Computed values

compound  case  method  remark  ΔS_rxn at 298 K and 1 bar [J/(mol K)]  zero-point energy correction to the reaction enthalpy [kJ/mol]
the gas-phase ligand exchange WOF4 + Al(C2H5)3 → WO(C2H5)F3 + Al(C2H5)2F  -  ωB97X-D3(BJ)  -  17.0  2.8
gas-phase oxidative addition of NH₃ to Cu(acac) giving CuH(acac)(NH₂)  acac: acetylacetonate  ωB97X-D3(BJ)  a species has a lower, rearranged form; a species is a high-lying triplet, not what would really form  -119.1  -11.1
reaction of PtF₆ with CH₃CH₂OH to form Pt(CH₃CH₂O)F₅ and HF in the gas phase  -  ωB97X-D3(BJ)  -  -1.1  -14.2
the gas-phase ligand exchange TiCpCl3 + Al(CH3)3 → Ti(CH3)Cl3 + Al(CH3)2Cp  -  ωB97X-D3(BJ)  -  0.4  -3.5